DD-PBE0 on HSE06 geometries run on monoclinic zirconium(IV) oxide, cadmium on the zirconium site (Cd_Zr), charge -1, spin 1/2, about C1 symmetry, nucleus: Zr with 7 O at 2.06 to 2.29 Å, 2.15 Å from the atom with the most spin (remark: this charge is never the stable one) finished: CQ(⁹¹Zr) = 26.8 MHz, Voronoi spin population of the atom = -0.008 electrons